Computed values

## amorphous HfO2 with 6.7 OH per nm², then modified (added HCl: 0.8 per nm²), recoil ejection of HfCl from the surface, HfCl given 20.41 eV along the outward surface normal as one unit, bound by 6 Hf-O bonds, Hf 3.26 Å beneath the top atom, 1.19 nm² cell, T = 0 K, one MD run, leaving fragment counted as the kicked atoms and any ligands that stayed on them, without those that detached
r2SCAN molecular dynamics results
remark: may be off, as the trajectory didn't conserve energy well; a learned potential made the glass
restoring force acting on the outgoing fragment, t = 328.33 fs: 1.21 eV/Å

## hydrogen-terminated silicon (100)-(2×1) with singly capped dimer atoms and 0.8 × 10¹⁴ cm⁻² of bromine in place of hydrogen, recoil ejection of SiBr from the surface, kick along the outward normal to the group SiBr as a whole, which has 3 Si-Si bonds to the surface and whose Si lies 2.08 Å below the highest atom, 1.18 nm² cell at 0 K, one trajectory after a recoil of 19.06 eV, the departing fragment being the kicked atoms with any ligands that hung on them, less any that have broken away
r2SCAN molecular dynamics results
restoring force acting on the outgoing fragment, t = 9.02 fs: 3.37 eV/Å
restoring force acting on the outgoing fragment, t = 18.4 fs: 4.54 eV/Å
restoring force acting on the outgoing fragment, t = 28.01 fs: 3.86 eV/Å
restoring force acting on the outgoing fragment, t = 37.96 fs: 2.59 eV/Å
restoring force acting on the outgoing fragment, t = 50 fs: 1.72 eV/Å
restoring force acting on the outgoing fragment, t = 60.77 fs: 1.80 eV/Å